Calculated properties

vdW-DF3-opt1 run on ordered Mg₀.₃₇₅Hg₀.₁₂₅Zn₀.₅Te (P3m1) (remark: doubtful: it includes the strain energy of another functional's geometry) finished: enthalpy of formation = -0.51 eV/atom
SOGGA11 run on B₂NP (I4̄2d), -3.6% biaxial strain in the (001) plane finished: energy relative to the unstrained structure = 40.69 meV atom⁻¹, half-trace of the in-plane stress tensor (compression negative) = -22.52 GPa
PBEsol+DMFT run on MoPtSe₄ (P6̄m2) finished: calculated band-gap energy = 0.00 eV
LDA run on HfGe2Si3N8 (R-3m) finished: volume = 9.5 Å3/atom